DFT results

Within DFT-PBEsol, BaAg$_2$SnS$_4$ [I222, No. 23] (+0.5% (001) biaxial strain) is found to have a calculated minimum direct energy gap of 0.709 eV. rocksalt HgTe was studied in DFT-PBEsol, where its DOS near E$_F$ (about ±0.2 eV) equals 0.564 states/eV per atom and its Fermi velocity averaged over the Fermi surface equals 8.565 10⁵ m/s.